Calculated properties

According to PET-OMAD-S (machine-learned potential), a neutral Te-on-Zn antisite in Cd2ZnTe3 (I-4m2) (30-atom cell, from the pure elements) has a formation energy of 2.24 eV.
At the PET-OMat-S (machine-learned potential) level, a neutral selenium-on-germanium antisite defect (SeGe) (site 3 of 4) in ordered GeS0.25Se0.75 (#6) (32-atom cell, from the pure elements) (remark: doubtful: it includes the strain energy of another functional's geometry) shows a formation energy of 1.47 eV.
At the LDA level, a neutral copper interstitial (Cu_i) in cubic molybdenum trioxide (32-atom cell, O-rich) shows a formation energy of 0.04 eV.
At the SevenNet-l3i5 (machine-learned potential) level, a neutral W vacancy (next to 3 Se and 3 Te) in W2Mo2SeTe7 (P3m1) (36-atom cell, from the pure elements) (remark: doubtful: it includes the strain energy of another functional's geometry) shows a formation energy of 1.95 eV.
At the PBE level, the neutral zinc vacancy (VZn) (site 1 of 4) in Zn4CdMgO6 (#156) (36-atom cell, from the pure elements) shows a formation energy of 5.25 eV.
According to PBE, the neutral selenium vacancy (VSe) (site 1 of 4) in ordered ZnS0.2Se0.8 (#8) (30-atom cell, from the pure elements) has a formation energy of 3.37 eV.
According to PBE, a neutral mercury-on-tellurium antisite defect (HgTe) in Hg3S2Te (#156) (24-atom cell, from the pure elements) (remark: doubtful: it includes the strain energy of another functional's geometry) has a formation energy of 1.17 eV.
According to PBEsol, the neutral nitrogen vacancy (VN) (next to 1 In and 5 Sc) in ordered Sc0.5In0.5N (#129) (32-atom cell, from the pure elements) has a formation energy of 3.20 eV.
According to r2SCAN, a neutral phosphorus-on-arsenic antisite defect (PAs) (site 2 of 2) in ordered AlP0.25As0.75 (#38) (64-atom cell, from the pure elements) (remark: doubtful: it includes the strain energy of another functional's geometry) has a formation energy of -0.23 eV.
According to RPBE+D3, the neutral arsenic vacancy (VAs) (site 2 of 3) in AlGa5P3As3 (#6) (24-atom cell, from the pure elements) (remark: doubtful: it includes the strain energy of another functional's geometry) has a formation energy of 3.28 eV.
According to PBE, a neutral arsenic-on-gallium antisite defect (AsGa) (site 1 of 5) in AlGa5P4As2 (#156) (36-atom cell, from the pure elements) has a formation energy of 1.74 eV.
According to MACE-MPA-0 (machine-learned potential), the neutral zirconium vacancy (VZr) (site 3 of 3) in ordered Hf1.5Zr1.5N2O3 (#8) (32-atom cell, from the pure elements) has a formation energy of 10.41 eV.
At the PBEsol level, a neutral indium-on-gallium antisite defect (InGa) (site 1 of 2) in ordered GaAl0.5In0.5O3 (#146) (40-atom cell, from the pure elements) shows a formation energy of 1.34 eV.
According to MACE-MPA-0+D3(BJ) (machine-learned potential), a neutral Ti-on-Hf antisite in HfTiO4 (P21) (24-atom cell, from the pure elements) has a formation energy of 1.87 eV.
At the PBE level, a neutral O interstitial in Al (Fm-3m) (27-atom cell, from the pure elements) shows a formation energy of -3.43 eV.
According to SevenNet-0 (machine-learned potential), a neutral fluorine interstitial (F_i) in Cu2Ca3O4Cl2 (#139) (44-atom cell, from the pure elements) has a formation energy of -1.64 eV.